Simulation summary

According to hybrid DFT (HSE06), a thin (111)-oriented layer of SnCu$_3$ (roughly 9 Å in thickness, outermost Sn sites occupied by Pt) has a calculated energy band gap of 0.00 eV.

At the DFT (PBEsol) level, Ru$_2$SnHfBa$_4$O$_{12}$ (R$\bar{3}$m) shows a magnetization M of 0.20 Bohr magnetons per atom.

According to DFT (PBEsol), Hf$_2$Cu$_2$In$_2$Se$_5$S (Pm) has a formation enthalpy of -0.82 eV per atom.

According to hybrid DFT (HSE06), W substituting for Nb (3-fold site) in Nb2CuCS2 (P3m1) (1 in 8) has a ΔE$_{sub}$ of 2.07 eV.

At the MACE-MPA-0 (machine-learned potential) level, KGeO$_6$I (P312) shows an elastic stiffness coefficient c$_{44}$ of 11.82 GPa, a VRH Poisson's ratio of 0.277, an aggregate compressional wave velocity V$_P$ of 4.594 km s⁻¹, a transverse wave speed c$_T$ in a polycrystalline solid of 2.552 km s⁻¹ and a Debye temperature (elastic) of 338.2 K.

At the r²SCAN+rVV10 level, Sc2Au2Zn3 (C2/m) shows a formation enthalpy of -0.57 eV per atom.

At the DFT (r2SCAN) level, a neutral Ga-on-Y antisite defect in GaZnCuY$_3$Mg$_3$ (P3) (27-site supercell) shows a DOS near E$_F$ (about ±0.4 eV) of 0.627 states/eV per atom.

At the r²SCAN+rVV10 level, RhCs$_4$O$_4$ (I4/m) (remark: not the ground state) shows a largest atomic spin magnetic moment of 1.469 μB.

According to DFT (PBEsol), Pt substituting for Mn in MnAl6 (Cmcm) (1 in 6) has a DOS near E$_F$ (about ±0.4 eV) of 0.316 states/eV per atom.

According to r²SCAN+SOC, the (100) surface of HgZnSeTe (Pmn21) (8.5 Å film) has a surface energy of 0.19 J/m2.

At the DFT (PBEsol) level, NbTiCN (P4mm) shows a DOS near E$_F$ (about ±0.4 eV) of 0.401 states/eV per atom.

According to sX-LDA, Al$_3$ZnPt$_4$ (I4/mmm) has a calculated energy band gap of 0.00 eV.